orthorhombic Ag2MgTe2 in Fdd2 by r2SCAN with spin-orbit coupling → spin-orbit split-off energy ΔSO (r2SCAN) 0.620 eV, spin splitting at the top of the valence band with the r2SCAN meta-GGA 12 meV, r²SCAN linear spin-splitting constant α_VBM 0.29 eV Å, Rashba contribution to the spin texture at the valence band edge (r2SCAN) 83 %, uniaxial share of the spin texture around the valence band maximum, calculated with r2SCAN 87 %